First-principles data

Crystal & Space group & Theory & Result \\
\hline
ordered K$_{0.5}$Na$_{0.5}$CuSe & P$\bar{3}$m1, No. 164 & DFT-r2SCAN & nearest-neighbour bond length d(Cu–Se) 2.38 Å; nearest-neighbour bond length d(Na–Cu) 3.11 Å; nearest-neighbour bond length d(K–Se) 3.39 Å \\
AlCuZn & Pnma, No. 62 & DFT-r2SCAN & nearest-neighbour bond length d(Cu–Zn) 2.47 Å; nearest-neighbour bond length d(Cu–Al) 2.48 Å \\
Al$_{7}$HfMn$_{5}$ & Imm2, No. 44 & DFT-r2SCAN & NN Mn–Mn separation 2.46 Å; nearest-neighbour bond length d(Mn–Al) 2.49 Å; nearest-neighbour bond length d(Hf–Al) 2.91 Å \\
BiGa$_{4}$Zn & C2/m, No. 12 & DFT-r2SCAN & NN Ga–Ga separation 2.50 Å; nearest-neighbour bond length d(Zn–Ga) 2.55 Å; nearest-neighbour bond length d(Ga–Bi) 2.76 Å \\
Cu$_{2}$N$_{4}$Sr$_{5}$ & P4/ncc, No. 130 & DFT-r2SCAN & nearest-neighbour bond length d(Cu–N) 1.85 Å; nearest-neighbour bond length d(Sr–N) 2.55 Å \\
Sr2PdAu3Ga4 & P-4m2 & DFT-r2SCAN & nearest-neighbour bond length d(Au–Ga) 2.56 Å; nearest-neighbour bond length d(Pd–Ga) 2.56 Å; nearest-neighbour bond length d(Sr–Au) 3.41 Å \\
Na2AcPuTe4 & P2/m & r2SCAN+rVV10 & nearest-neighbour bond length d(Pu–Te) 3.17 Å; nearest-neighbour bond length d(Na–Te) 3.21 Å; nearest-neighbour bond length d(Ac–Te) 3.30 Å \\
Y2Cu4InGe3 & P-4m2 & DFT-r2SCAN & nearest-neighbour bond length d(Cu–Ge) 2.34 Å; nearest-neighbour bond length d(Cu–In) 2.57 Å; nearest-neighbour bond length d(Y–Ge) 3.07 Å \\
Na3AmF6 & P21/c & DFT-r2SCAN & nearest-neighbour bond length d(Na–F) 2.20 Å; nearest-neighbour bond length d(Am–F) 2.26 Å \\
As$_{3}$GaLa$_{2}$Ni$_{4}$ & P$\bar{4}$m2, No. 115 & DFT-r2SCAN & nearest-neighbour bond length d(Ni–As) 2.41 Å; nearest-neighbour bond length d(Ni–Ga) 2.41 Å; nearest-neighbour bond length d(La–As) 3.16 Å \\
In$_{6}$LaMg$_{6}$ & Immm, No. 71 & DFT-r2SCAN & NN In–In separation 2.94 Å; nearest-neighbour bond length d(Mg–In) 2.96 Å; nearest-neighbour bond length d(La–In) 3.42 Å \\
BaEuAu2 & Pmn21 & DFT-r2SCAN & NN Au–Au separation 3.05 Å; nearest-neighbour bond length d(Eu–Au) 3.16 Å; nearest-neighbour bond length d(Ba–Au) 3.35 Å \\